formula & symmetry & method & formation energy per atom [eV atom⁻¹] \\
\hline
ScZrRuPt & F-43m & HSE06 hybrid DFT & -1.00 \\
LaYSbN$_{2}$ & I4mm & r2SCAN meta-GGA & -0.91 \\